| compound | system | method | remark | result |
|---|---|---|---|---|
| amorphous In-Ga-Zn oxide (In:Ga:Zn = 1:1:2) | O atom (bonded to 2 In, 1 Ga and 1 Zn; 3.23 Å from the defect) at interstitial H (charge -1; as a hydroxyl; nearest metals Ga at 2.5 Å, In at 2.7 Å, Ga at 2.8 Å, In at 3.0 Å and Zn at 3.1 Å) | HSE06 on r2SCAN geometries | such values missed their lab check; a learned potential made the glass; the structure isn't a minimum in HSE06; metals trap two of the electrons, and in HSE06 such forms are almost never as stable as charge +1; includes a lasting rearrangement of the glass | nuclear quadrupole coupling constant C_Q of ¹⁷O 1.04 MHz |
| a-InGaZnO₄ obtained at a quenching rate of 3 K ps⁻¹ | O atom (bonded to 2 Ga and 1 Zn; 2.97 Å from the defect) at an O vacancy holding two H (charge 0; as two H on metals; the missing O was bonded to 2 In and 1 Ga; nearest metals Ga at 1.9 Å, In at 2.0 Å, In at 2.5 Å, Zn at 3.1 Å and Ga at 3.4 Å) | LAK on r2SCAN geometries | such values missed their lab check; a learned potential made the glass | nuclear quadrupole coupling constant C_Q of ¹⁷O 4.65 MHz |
| amorphous 1:3:2 indium-gallium-zinc oxide | O atom (bonded to 1 In, 1 Ga and 2 Zn at 1.95 to 2.20 Å), defect-free, quenched sample 3 | r²SCAN | such values missed their lab check; a learned potential made the glass | nuclear quadrupole coupling constant C_Q of ¹⁷O -2.04 MHz; quadrupolar asymmetry parameter η_Q 0.87 |
| amorphous 1:2:1 indium-gallium-zinc oxide | O atom (bonded to 1 In, 1 Ga and 1 Zn; 2.60 Å from the defect) at an O vacancy holding two H (charge 0; as two H on metals; the missing O was bonded to 1 In, 2 Ga and 1 Zn; nearest metals Zn at 1.9 Å, Ga at 2.0 Å, In at 2.2 Å, Ga at 3.0 Å and Ga at 3.2 Å) | r²SCAN | such values missed their lab check; a learned potential made the glass; includes a lasting rearrangement of the glass | nuclear quadrupole coupling constant C_Q of ¹⁷O 5.04 MHz; quadrupolar asymmetry parameter η_Q 0.52 |
| amorphous In-Ga oxide (In:Ga = 3:1) | O atom (bonded to 2 In and 1 Ga at 1.78 to 2.08 Å), defect-free, quenched sample 4 | HSE06 on r2SCAN geometries | such values missed their lab check; a learned potential made the glass | nuclear quadrupole coupling constant C_Q of ¹⁷O 6.00 MHz |
| amorphous In-Ga-Zn oxide (In:Ga:Zn = 5:1:6) | O atom (bonded to 3 In and 1 Zn at 1.93 to 2.41 Å), defect-free, quenched sample 4 | r2SCAN with semicore states | such values missed their lab check; a learned potential made the glass; the sign means little, as η is near 1 | nuclear quadrupole coupling constant C_Q of ¹⁷O -2.25 MHz |
| amorphous 5:1:3 indium-gallium-zinc oxide | O atom (bonded to 2 In and 1 Ga at 1.84 to 2.14 Å), defect-free, quenched sample 4 | r2SCAN with semicore states | such values missed their lab check; a learned potential made the glass | nuclear quadrupole coupling constant C_Q of ¹⁷O 5.70 MHz |
| amorphous 10:1:1 indium-gallium-zinc oxide | O atom (bonded to 3 In and 1 Zn; 3.19 Å from the defect) at an O vacancy (charge 0; the missing O was bonded to 3 In; nearest metals In at 2.0 Å, In at 2.1 Å, In at 2.3 Å, In at 2.9 Å and Zn at 3.2 Å) | r²SCAN | such values missed their lab check; a learned potential made the glass; it may ionize in a larger cell | nuclear quadrupole coupling constant C_Q of ¹⁷O 1.67 MHz; quadrupolar asymmetry parameter η_Q 0.13 |
| amorphous 1:4:1 indium-gallium-zinc oxide | O atom (bonded to 2 Ga and 1 Zn at 1.82 to 1.97 Å), defect-free, quenched sample 2 | r2SCAN with semicore states | such values missed their lab check; a learned potential made the glass | nuclear quadrupole coupling constant C_Q of ¹⁷O 4.97 MHz |
| amorphous 2:1:1 indium-gallium-zinc oxide | O atom (bonded to 4 In at 2.14 to 2.55 Å), defect-free, quenched sample 4 | LAK on r2SCAN geometries | such values missed their lab check; a learned potential made the glass | nuclear quadrupole coupling constant C_Q of ¹⁷O 2.54 MHz |
| amorphous 2:3:1 indium-gallium-zinc oxide | O atom (bonded to 1 In, 1 Ga and 2 Zn; 3.72 Å from the defect) at an O vacancy holding one H (charge +1; as H on metal; the missing O was bonded to 1 In, 2 Ga and 1 Zn; nearest metals Ga at 2.0 Å, Ga at 2.2 Å, Zn at 2.2 Å, In at 2.6 Å and Ga at 2.9 Å) | r²SCAN | such values missed their lab check; a learned potential made the glass; includes a lasting rearrangement of the glass; the sign means little, as η is near 1 | nuclear quadrupole coupling constant C_Q of ¹⁷O -2.71 MHz; quadrupolar asymmetry parameter η_Q 0.91 |
| a-In-Zn-O (cation ratio In:Zn = 1:5) | O atom (bonded to 1 In and 3 Zn; 2.95 Å from the defect) at an O vacancy holding one H (charge -1; as H on metal; the missing O was bonded to 4 Zn; nearest metals Zn at 1.8 Å, Zn at 1.9 Å, Zn at 2.2 Å, Zn at 2.8 Å and Zn at 3.4 Å) | HSE06 on r2SCAN geometries | such values missed their lab check; a learned potential made the glass; it may ionize in a larger cell; metals trap two of the electrons, and in HSE06 such forms are almost never as stable as charge +1 | nuclear quadrupole coupling constant C_Q of ¹⁷O -2.71 MHz |
| amorphous Ga-Zn oxide (Ga:Zn = 5:1) | O atom (bonded to 3 Ga; 3.54 Å from the defect) at interstitial H (charge -1; as a hydroxyl; nearest metals Zn at 2.4 Å, Ga at 2.4 Å, Ga at 2.9 Å, Ga at 3.1 Å and Ga at 3.6 Å) | r²SCAN | such values missed their lab check; a learned potential made the glass; metals trap two of the electrons, and in HSE06 such forms are almost never as stable as charge +1; includes a lasting rearrangement of the glass | nuclear quadrupole coupling constant C_Q of ¹⁷O 5.93 MHz; quadrupolar asymmetry parameter η_Q 0.15 |
| a-In-Ga-O (cation ratio In:Ga = 2:1) | O atom (bonded to 4 In at 2.12 to 2.30 Å), defect-free, quenched sample 2 | r²SCAN | such values missed their lab check; a learned potential made the glass | nuclear quadrupole coupling constant C_Q of ¹⁷O -2.02 MHz; quadrupolar asymmetry parameter η_Q 0.83 |